As2BNaRb2 (space group C2/m, no. 12) was studied in r2SCAN+rVV10 shifted to the HSE06 gap, where its theoretical absorption edge offset above E_g equals 0.44 eV, its direct-transition absorption onset at α = 10 × 10⁴ cm⁻¹ equals 2.72 eV, its α_dir(589 nm) equals 0.00 per μm and its theoretical maximum power conversion efficiency of a 0.5 μm thick solar cell from direct absorption equals 10.9 %.